First-principles data

r2SCAN+U gives Tl2Mn(H2P2O7)2·2H2O (space group P-1, no. 2) a bulk elastic modulus of 23 GPa.

r2SCAN+rVV10 gives Y4SbPSe2 (space group P2/m, no. 10) a mean energy of the filled phosphorus 3p states measured from the Fermi level of -3.39 eV, a number of electrons in occupied 4p states per Se atom of 4.7 and a mean energy of the filled selenium 4p states measured from the Fermi level of -4.82 eV.

r2SCAN gives La2Pd3Ga2 (space group Cmcm, no. 63) an electric field gradient V_zz at Ga of -4.27 ×10²¹ V/m², a quadrupole asymmetry parameter for gallium of 0.91, a magnitude of the Ga quadrupole coupling constant of 17.7 MHz and a highest pure quadrupole resonance frequency of gallium of 9.97 MHz.

r2SCAN predicts that L12 Mn3Ir (space group Pm-3m, no. 221) has an imaginary part of the interband dielectric function at 3 eV of 17 and an imaginary part of the interband dielectric function at 5 eV of 9.5.

r2SCAN predicts that Y3Sc4 (space group C2/m, no. 12) has a formation enthalpy of 0.10 eV per atom.

r2SCAN predicts that Mg4Cu3 (space group P6/mmm, no. 191) has an average volume per atom of 16.4 Å3/atom.

r2SCAN predicts that PtAu2In4 (space group P-1, no. 2) has an ε_1 at 633 nm of -12 and an optical dielectric constant (imaginary part, 633 nm) of 21.

r2SCAN gives AgMg2GaS4 (space group I-42m, no. 121) a B/G of 3.01, a speed of longitudinal sound waves of 5.24 km s⁻¹, a transverse elastic wave velocity v_t of 2.52 km s⁻¹, an average speed of sound of 2.83 km s⁻¹, a characteristic Debye temperature Θ of 300 K and a κ_L,min of 0.73 W m-1 K-1.

r2SCAN predicts that La2Mg16Zn (space group R3m, no. 160) has a stiffness coefficient c11 of 83.6 GPa, a stiffness coefficient c12 of 23.6 GPa, a stiffness coefficient c13 of 15.0 GPa, a stiffness coefficient c33 of 91.9 GPa, a stiffness coefficient c44 of 29.9 GPa and a stiffness coefficient c14 of -1.3 GPa.

HSE06 gives BaSrAuP (space group F-43m) a calculated minimum vertical gap between the valence and conduction bands of 1.33 eV, a calculated band gap with SOC of 0.91 eV and a calculated direct gap E_g,dir with spin-orbit coupling included of 1.27 eV.

r2SCAN gives CoIn8 (space group P-62m, no. 189) an average volume per atom of 23.5 Å3/atom.

r2SCAN predicts that CaZr(PO4)2 (space group C2/m, no. 12) has a mean Bader charge on calcium atoms of 1.70 e, a mean Bader charge on zirconium atoms of 2.80 e, a mean Bader charge on phosphorus atoms of 3.89 e and a mean Bader charge on oxygen atoms of -1.53 e.